[PBEsol] CaMnZn₂ (No. 129): total magnetic moment per atom = 0.74 μB per atom
[PBE] Sn₃GeF₈ (No. 5): longitudinal sound velocity v_l (polycrystalline) = 2.010 km/s, speed of sound (shear waves, polycrystal) = 1.241 km/s, Debye temperature from elastic constants = 151.0 K
[PBEsol] TaNb2C3 (P2/m), Ti substituting for Ta, 1 in 4: density of electronic states g(E) within roughly 0.4 eV on either side of the Fermi level = 0.344 states/eV per atom
[PBE] Ge2Si3 (C2/m), (001) surface, 10.7 Å film, hydrogen-capped: conduction band minimum below the vacuum level = 3.63 eV
[PBEsol] SnPtSe4 (C2/m), sheet, 1 layer: conduction band minimum below the vacuum level = 4.68 eV
[PBE] WTe₂, neutral W antisite on the Te site (WTe) in a sheet, 36-atom simulation cell: calculated widest band gap in the vicinity of the Fermi level = 0.846 eV, calculated HOMO-LUMO energy gap ΔE_HL = 0.000 eV
[LDA] Cd₂SSe (No. 123), (110) facet, thickness t = 10.9 Å (remark: doubtful): density of electronic states g(E) within roughly 0.2 eV on either side of the Fermi level = 0.121 states/eV per atom
[MACE-MPA-0 (machine-learned potential)] InBP₂ (No. 160), (112̄0) facet, thickness t = 7.4 Å: surface energy σ = 0.05 J m⁻²
[r²SCAN] CuSn4AuBi4 (C2), (100) surface, 9.9 Å film: electron work function = 3.88 eV
[HSEsol] TiO₂, film with its surfaces parallel to the (110) planes, around 12 angstroms thick, outermost oxygen swapped out for selenium: largest on-site spin moment = 0.494 Bohr magnetons
[PBEsol] Zr₂Ti₂Si₃Ge (No. 1): density of electronic states g(E) within roughly 0.4 eV on either side of the Fermi level = 0.407 states/eV per atom
[PBEsol] PbSiGe₂ (No. 115): density of electronic states g(E) within roughly 0.4 eV on either side of the Fermi level = 0.130 states/eV per atom
[MACE-MPA-0 (machine-learned potential)] Cu2SeBr (R3m): elastic modulus C44 = 12.09 GPa, Voigt-Reuss-Hill Poisson ratio ν_VRH = 0.370, longitudinal sound velocity v_l (polycrystalline) = 3.332 km/s, speed of sound (shear waves, polycrystal) = 1.512 km/s, Debye temperature from elastic constants = 179.4 K
[PBE] rhombohedral GeTe, (112̄0) facet, thickness t = 4.2 Å: calculated minimum direct band gap = 0.734 eV
[PBE] VO₂(B): density of electronic states g(E) within roughly 0.4 eV on either side of the Fermi level = 0.413 states/eV per atom, spin polarisation in the vicinity of the Fermi level = 92.31 %, largest on-site spin moment = 0.895 Bohr magnetons
[rSCAN] Be3CS (P3m1), neutral Be vacancy (6-fold site), under -1.2% of biaxial strain in the (0001) plane (on the ordered crystal's own axes), 35-atom cell, from the pure elements (remark: doubtful: it includes the strain energy of another functional's geometry): defect formation energy = 2.28 eV
[PET-OMAD-S (machine-learned potential)] Y3In2Al2GaN8 (Cm): enthalpy of formation = -0.88 eV atom⁻¹
[r²SCAN] Zn₂CdSb₂P₄ (No. 111), Cu replacing Cd (CuCd), substituted fraction x = 1/4: substitution energy E_sub = 0.67 eV
[PBE] fcc Ca (No. 225): density of electronic states g(E) within roughly 0.2 eV on either side of the Fermi level = 1.309 states/eV per atom, ⟨v_F⟩ = 3.841 10⁵ m/s
[PBEsol] Ru, film with its surfaces parallel to the (0001) planes, around 9 angstroms thick, outermost ruthenium swapped out for platinum: density of electronic states g(E) within roughly 0.2 eV on either side of the Fermi level = 0.978 states/eV per atom
[r²SCAN] Sc₂InN₃ (No. 164), neutral interstitial F atom (Fᵢ), 24 atoms per supercell, pure elements as reference (remark: doubtful: it includes the strain energy of another functional's geometry): defect formation energy = 1.53 eV
[PBE] InAlPAs (No. 160), (112̄0) facet, thickness t = 6.2 Å: average distance from each atom to its closest neighbor = 2.453 Å, slab thickness between the outermost nuclei = 4.888 Å, smallest interatomic separation = 2.362 Å
[LDA] ZrTaSnSe₂S₄, nanosheet: electron work function = 5.82 eV
[PBEsol] HfTaC₂ (No. 166), neutral vacancy on the Ta sublattice (VTa), 28-atom simulation cell: density of electronic states g(E) within roughly 0.4 eV on either side of the Fermi level = 0.240 states/eV per atom